TaAsBr [P-3m1, trigonal]
functional: PBE
DOS within ~0.4 eV of EF: 0.466 states/eV per atom

PbSi2Ge3 [F222]
functional: PBE
DOS within ~0.4 eV of EF: 0.130 states/eV per atom
ΔE relative to the C222 configuration: 0.250 meV atom⁻¹